[r2SCAN with spin–orbit coupling] monoclinic CsSrCdBr5 (cesium strontium cadmium bromide) in C2/c: valence-band spin splitting = 0.00 meV, valence-band spin-splitting coefficient α = 0.00 eV Å, spin-splitting energy ΔE (CB) = 0.00 meV, CB spin-splitting coefficient α = 0.00 eV Å
[r2SCAN+rVV10] Cs3La2CeTe6 in C2/m: cerium site moment = 1.04 Bohr magnetons
[r2SCAN with spin–orbit coupling] orthorhombic Pb2(HF2)F3 in Cmcm: valence-band spin splitting = 0.00 meV, valence-band spin-splitting coefficient α = 0.00 eV Å, spin-splitting energy ΔE (CB) = 0.00 meV, CB spin-splitting coefficient α = 0.00 eV Å
[r2SCAN+rVV10] C4H16N2O8S2Zn in C2/m: C11 = 38.8 GPa, C12 = 8.3 GPa, C13 = 19.0 GPa, C22 = 46.0 GPa, C23 = 11.4 GPa, C33 = 24.6 GPa
[DFT (r2SCAN)] tetragonal Tm-Ti-Ga compound TmTi2Ga4 in I4/mmm: E_f = -0.6 eV per atom
[DFT (r2SCAN)] orthorhombic RbCuAm2S4 (rubidium copper americium sulfide) in Cmcm: dNN(Cu–S) = 2.30 Å, dNN(Am–S) = 2.76 Å, dNN(Rb–S) = 3.28 Å
[r2SCAN with spin–orbit coupling] monoclinic Li3MnCr2Se6 (lithium manganese chromium selenide) in C2/m: anisotropy constant K = 0.37 MJ/m³, E_MCA = 0.17 meV per magnetic atom, anisotropy field = 1.8 T, hardness parameter κ = 1.31, BH_max limit = 54 kJ/m³, spin-only magnetisation = 0.52 T
[DFT (r2SCAN)] Pd8AgSi2 in Immm: D(EF) = 0.36 per eV per atom
[DFT (r2SCAN)] hexagonal Nb4InB2S in P-6m2: bulk elastic modulus = 165 GPa
[DFT (r2SCAN)] MnPdAuAl in F-43m: mean atomic volume = 15 Å³ per atom
[DFT (r2SCAN)] tetragonal Sr-Au compound SrAu12 in I4/mmm: unscreened free-carrier plasma energy ħω_p = 5.24 eV, minimum Drude plasma frequency over polarization directions = 4.70 eV, localised surface plasmon Q factor (−ε1/ε2) for 633 nm light = 1.1, opaque-surface solar absorptance α_sol = 30 %, T_lum (film thickness 10 nm) = 42 %, hyperbolic bandwidth = 0.00 eV
[DFT (r2SCAN)] orthorhombic Sc-Mg-Pd-Al compound ScMgPd2Al4 in Amm2: electric field gradient Vzz at Sc = 3.88 ×10²¹ V/m², ηQ(Sc) = 0.94, absolute value of the nuclear quadrupole coupling constant of scandium = 20.6 MHz, max. NQR freq. (Sc) = 4.00 MHz, electric field gradient Vzz at Mg = -1.37 ×10²¹ V/m², ηQ(Mg) = 0.86
[DFT (r2SCAN)] monoclinic La-Mg-Ni-Zn compound La2Mg3Ni2Zn in Cm: interband imaginary permittivity ε″ at 0.5 eV = 59, interband imaginary permittivity ε″ at 0.75 eV = 42, interband imaginary permittivity ε″ at 1 eV = 31, interband imaginary permittivity ε″ at 1.25 eV = 25, interband imaginary permittivity ε″ at 1.5 eV = 24, interband imaginary permittivity ε″ at 2 eV = 26
[r2SCAN+rVV10] monoclinic Cu2HfS3 (copper hafnium sulfide) in P2_1/m: cohesive energy with SOC = 4.89 eV per atom
[DFT (r2SCAN)] tetragonal zirconium titanate in I4_1md: average net Bader charge per Zr atom = 2.70 e, average net Bader charge per Ti atom = 2.38 e, average net Bader charge per O atom = -1.27 e
[r2SCAN+rVV10] tetragonal FrLiMnS2 (francium lithium manganese sulfide) in I-4m2: dNN(Li–S) = 2.42 Å, dNN(Mn–S) = 2.42 Å, dNN(Fr–S) = 3.70 Å